triclinic Li2ZnBr2I2 (space group P1, #1), +1% [010] uniaxial strain / GLLB-SC / mean electron mass: 0.50 m_e
cubic Hf2CrMn (space group Fm-3m, #225) / MACE-MPA-0 (machine-learned potential) / volume: 16.3 Å³/atom
CaAgGa3 (space group I4mm) / PET-OMat-S (machine-learned potential) (remark: without LO-TO splitting) / top optical phonon: 205 cm-1
monoclinic Ta2SnTe6 (space group C2/m, #12) / HSE06 (remark: doubtful: it includes the strain energy of another functional's geometry) / energy of formation: -0.32 eV/atom